First-principles data

* C vacancy near the interface of a SiO₂ layer on 4H-SiC(11̄00), on the 4H-SiC side, 2.0 Å from interface 1, site with 4 Si nearest neighbors: HSE06 (remark: one site in one model; the defect moves or rebonds away from this site; this method missed its lab check) ε(+1/0) − E_VBM, 4H-SiC 1.99 eV, energy of the 4H-SiC CBM above the +1/0 transition level 1.15 eV, thermodynamic transition level ε(+1/0) relative to the valence band maximum of amorphous SiO₂ 4.14 eV, thermodynamic transition level (+1/0), energy below the conduction band minimum of amorphous SiO₂ 3.33 eV